compound & system & functional & remark & TS energy vs. gas-phase reactant [eV] \\
\hline
CH$_{3}$CH$_{2}$I(ads) → CH$_{3}$CHI(ads) + H(ads) on Ru(0001) at a PhEt precoverage of 1.3 nm⁻² & 1.59 nm² cell, PhEt: ethylbenzene & r2SCAN+rVV10//rev-vdW-DF2 & the same calculation in rev-vdW-DF2 missed its lab check on clean surfaces' barriers; any barrier to entering the layer is left out; further bonds break past the saddle; the top lies below the separated reactants or products & -0.49 \\